Computed values

| Formula | System | Method | Remark | Isotropic hyperfine coupling a_iso(¹H) [MHz] | Smallest-magnitude principal value of the ¹H hyperfine tensor [MHz] | Intermediate-magnitude principal value of the ¹H hyperfine tensor [MHz] | Principal hyperfine parameter A_ii of ¹H (largest in magnitude) [MHz] |
|---|---|---|---|---|---|---|---|
| low-density amorphous structure of InGaZnO4 at 5.53 grams per cubic centimetre | H atom (neighbours Ga at 1.68 Å (which has 3 O), In at 1.92 Å (4 O); nearest O at 2.67 and 2.71 Å) at an O vacancy holding one H (charge 0; as H on metal; the missing O was bonded to 3 In and 1 Ga; nearest metals In at 1.9 Å, Zn at 2.1 Å, In at 2.3 Å, Ga at 3.0 Å and Ga at 3.5 Å) | HSE06 on r2SCAN geometries | not checked against measurements; a learned potential made the glass; this form is never the stable one in HSE06 | 6.5 | 5.2 | 5.5 | 8.7 |
| amorphous Ga-Zn oxide (Ga:Zn = 1:5) | H atom (neighbours Zn at 1.60 Å (which has 3 O), Zn at 1.70 Å (3 O); nearest O at 2.72 and 2.73 Å) at an O vacancy holding one H (charge 0; as H on metal; the missing O was bonded to 4 Zn; nearest metals Zn at 1.7 Å, Zn at 2.1 Å, Zn at 2.2 Å, Zn at 2.7 Å and Ga at 3.2 Å) | r2SCAN | not checked against measurements; a learned potential made the glass; it may ionize in a larger cell; this form is never the stable one in HSE06 | 62.1 | 57.9 | 58.3 | 70.2 |
| am-Ga2O3 | H atom (neighbours Ga at 1.61 Å (which has 3 O), Ga at 2.16 Å (3 O); nearest O at 2.60 and 2.69 Å) at an O vacancy holding one H (charge 0; as H on metal; the missing O was bonded to 3 Ga; nearest metals Ga at 1.8 Å, Ga at 1.9 Å, Ga at 2.1 Å, Ga at 3.1 Å and Ga at 3.3 Å) | LAK on r2SCAN geometries | not checked against measurements; a learned potential made the glass; this form is never the stable one in HSE06 | 92 | 79.0 | 81.0 | 116 |